Computed values

According to SevenNet-l3i5 (machine-learned potential), rhombohedral Co2 Ni1 Ru1 Si8 [R3m, No. 160] has a formation energy of -0.44 eV per atom.

According to rSCAN, Zr6BiSb [P-6m2] (remark: doubtful: it includes the strain energy of another functional's geometry) has a formation energy of -0.33 eV per atom.

According to r2SCAN meta-GGA, monoclinic Cl8 Sb1 Ta1 [P2/m, No. 10] (remark: doubtful: it includes the strain energy of another functional's geometry) has a formation energy of -1.23 eV per atom.

At the GGA-PBE level, trigonal Br6 Cd2 Mg1 [P3̄m1, No. 164] shows a formation energy of -0.94 eV per atom.